Simulation summary

We ran r²SCAN+rVV10 on PtV2Te6 (space group C2/m) and found that its partial DOS of Pt 5d states at E$_F$ per eV and Pt atom is 0.10, its partial DOS of V 3d states at E$_F$ per eV and V atom is 0.58, its partial DOS of Te 5s states at E$_F$ per eV and Te atom is 0.003 and its partial DOS of Te 5p states at E$_F$ per eV and Te atom is 0.14.
We ran r²SCAN+U on CdPuF$_5$ (space group C2/c, no. 15) and found that its plutonium site moment is 4.34 μ_B.
We ran DFT (r2SCAN) on Bi(CO$_3$)F (space group P$\bar{6}$2m, no. 189) and found that its electron effective mass for density of states calculations is 1.5 m_0, its effective density of states in the conduction band at 300 K is 4.4e+19 per cm³, its energy separation to the next conduction band is 0.80 eV, its m$_h$ is 3.6 m_0, its density-of-states mass m$_d$* for holes is 13 m_0 and its effective valence band density of states (300 K) is 1.1e+21 per cm³.
We ran DFT (r2SCAN) on Sc$_4$PdIn$_{12}$ (space group Im$\bar{3}$m, no. 229) and found that its imaginary dielectric function ε$_2$ (interband only) at 0.5 eV is 96, its imaginary dielectric function ε$_2$ (interband only) at 0.75 eV is 82, its imaginary dielectric function ε$_2$ (interband only) at 1 eV is 57, its imaginary dielectric function ε$_2$ (interband only) at 1.25 eV is 37, its imaginary dielectric function ε$_2$ (interband only) at 1.5 eV is 32 and its imaginary dielectric function ε$_2$ (interband only) at 2 eV is 27.